Task: estimate the r2SCAN meta-GGA result for the (100) face of Ni<sub>6</sub>RhW in I4/mmm, no. 139 (d<sub>slab</sub> = 3.6 Å).
Answer: magnetic moment 0.3 Bohr magnetons per atom

Q: What does vdW-DF-cx give for Fe4Co4Si3Ge in Pm?
A: The magnetic moment is 0.9 Bohr magnetons per atom.